With r²SCAN, we obtain for monoclinic Sc₂GaGe [#11] an average interband ε₂ between 800 and 2500 nm of 21.
Calculations on YSn2Se4 [Cmcm] with r2SCAN+rVV10 yield an average interband ε₂ between 800 and 2500 nm of 5.8.
Calculations on ZrNiAg [P4/nmm] with r²SCAN yield an average interband ε₂ between 800 and 2500 nm of 15.
With r²SCAN, we obtain for ScCuGa2 [Cmcm] an average interband ε₂ between 800 and 2500 nm of 26.
Calculations on tetragonal Ba₂CaLa [#99] with r²SCAN yield an average interband ε₂ between 800 and 2500 nm of 34.
With r²SCAN, we obtain for orthorhombic TiAu₂Zn₂ [#63] an average interband ε₂ between 800 and 2500 nm of 39.
Calculations on hexagonal Ta₃B₂S [#194] with r²SCAN yield an average interband ε₂ between 800 and 2500 nm of 36.
Calculations on hexagonal TaV [#194] with r²SCAN yield an average interband ε₂ between 800 and 2500 nm of 50.